Calculated properties

Formula; Symmetry; Theory; Remark; Heat of formation [eV per atom]; expt.
intermetallic Sr4AuIn3; Pmm2, #25; PBEsol; doubtful: it relaxed to a cell whose proportions differ from the given one's by over 8%; -0.49; -
niobium molybdenum tungsten sulfide Nb2MoWS8; Pmm2, #25; r2SCAN-L; doubtful: it includes the strain energy of another functional's geometry; -1.06; -
lead tin cadmium selenide PbSnCdSe3; I4mm, #107; r2SCAN+SOC; doubtful: it includes the strain energy of another functional's geometry; -0.53; -
Zn2SiO4 (zinc silicate); I4/mmm, #139; TM; -; -1.73; Zn2SiO4 (R-3): formation enthalpy -1636.7 kJ/mol (298 K)
potassium indium bismuth iodide K2InBiI6; R3, #146; HSE06; -; -1.03; -
In8As7Sb; I-42m; SOGGA; -; -0.13; -
MgZn5STe3Se2; Pm, #6; PET-OMat-S (machine-learned potential); -; -0.66; -
ordered Ba0.5Sr0.5Ga; C2, #5; PBEsol; -; -0.39; -